First-principles data

According to r²SCAN, Mn as a dilute alloying solute in SrMo6S8 (space group R-3) (remark: it replaces Sr; with a chemical potential of -4.06 eV for the replaced atom) has a heat of solution from its element of -0.27 eV. According to r²SCAN, Ga as a dilute alloying solute in Sc3PtSi3 (space group Pnma) (remark: it replaces Si; with a chemical potential of -1.2 eV for the replaced atom) has a heat of solution from its element of -0.86 eV. According to r2SCAN+rVV10, Si as a dilute alloying solute in CaMnBi2 (space group P4/nmm) (remark: it replaces Bi; with a chemical potential of -0.12 eV for the replaced atom) has a heat of solution from its element of 0.44 eV. At the r²SCAN level, a dilute P solute in Nb5Ge3 (space group I4/mcm) (remark: it replaces Ge; with a chemical potential of -1.01 eV for the replaced atom) shows a heat of solution from its element of -1.80 eV. At the r²SCAN level, Al as a dilute alloying solute in MgZr5N6 (space group C2/m) (remark: it replaces Mg; with a chemical potential of -1.76 eV for the replaced atom) shows a heat of solution from its element of -0.61 eV. According to r²SCAN, Mn as a dilute alloying solute in TaW7 (space group P4/mmm) (remark: it replaces Ta; with a chemical potential of -0.45 eV for the replaced atom) has a heat of solution from its element of 0.82 eV. According to r²SCAN, Cu as a dilute alloying solute in NbS (space group P-6m2) (remark: it replaces S; with a chemical potential of -2.21 eV for the replaced atom) has a heat of solution from its element of -0.42 eV. At the r²SCAN level, Al as a dilute alloying solute in ScMn6Sn6 (space group P6/mmm) (remark: it replaces Sn; with a chemical potential of -0.03 eV for the replaced atom) shows a heat of solution from its element of -0.26 eV. At the r²SCAN level, Ir as a dilute alloying solute in epsilon-HfH2 (space group I4/mmm) (remark: it replaces Hf; with a chemical potential of -0.38 eV for the replaced atom) shows a heat of solution from its element of 2.43 eV. According to r²SCAN, Bi as a dilute alloying solute in L12 ScAl3 (remark: it replaces Al; with a chemical potential of -0.33 eV for the replaced atom) has a heat of solution from its element of 1.44 eV. According to r²SCAN, Si as a dilute alloying solute in Cu7Ag (space group Fm-3m) (remark: it replaces Ag; with a chemical potential of 0.0 eV for the replaced atom) has a heat of solution from its element of -0.77 eV. According to r²SCAN, P as a dilute alloying solute in Pt2Si (space group I4/mmm) (remark: it replaces Si; with a chemical potential of -1.88 eV for the replaced atom) has a heat of solution from its element of -0.47 eV. According to r2SCAN+rVV10, Ir as a dilute alloying solute in pyrite-type PtBi2 (space group Pa-3) (remark: it replaces Pt; with a chemical potential of -0.8 eV for the replaced atom) has a heat of solution from its element of 0.00 eV. According to r²SCAN, Sc as a dilute alloying solute in Ti5Ge3 (space group P6_3/mcm) (remark: it replaces Ti; with a chemical potential of -0.82 eV for the replaced atom) has a heat of solution from its element of -1.03 eV. According to r²SCAN, Mg as a dilute alloying solute in Nb (remark: it replaces Nb) has a heat of solution from its element of 0.87 eV, a heat of solution at saturation of 0.87 eV, a change of volume of 1.2 Å³ per solute atom and a strongest binding with a neighbouring vacancy of 0.36 eV. At the r²SCAN level, Ga as a dilute alloying solute in CaPt2 (space group P6_3/mmc) (remark: it replaces Pt; with a chemical potential of -0.75 eV for the replaced atom) shows a heat of solution from its element of -1.03 eV.